Calculated properties

compound  symmetry  functional  mean density of states in a window of roughly ±0.4 eV centred on EF [states/eV per atom]
WTiO4  Pmn2_1  LDA  0.422
Au2AgSn3  P-3m1  PBE  0.347